First-principles data

[r²SCAN] low-density amorphous structure of InGaZnO4 at 5.53 grams per cubic centimetre, O atom (bonded to 1 In, 1 Ga and 1 Zn; 3.49 Å from the defect) at an O vacancy (charge 0; the missing O was bonded to 2 In and 1 Ga; nearest metals In at 1.9 Å, In at 2.0 Å, Ga at 2.9 Å, Zn at 3.9 Å and Zn at 4.0 Å) (remark: such values missed their lab check; a learned potential made the glass): quadrupole coupling C_Q of ¹⁷O = 5.29 MHz, field-gradient asymmetry η = 0.41
[LAK on r2SCAN geometries] In-Ga-Zn oxide (amorphous, 3:1:1 metal atomic ratio), O atom (bonded to 2 In and 2 Zn; 2.58 Å from the defect) at an O vacancy (charge +2; the missing O was bonded to 2 In and 2 Zn; nearest metals Zn at 2.2 Å, In at 2.4 Å, In at 2.5 Å, Zn at 2.7 Å and Ga at 3.4 Å) (remark: such values missed their lab check; a learned potential made the glass): quadrupole coupling C_Q of ¹⁷O = 1.82 MHz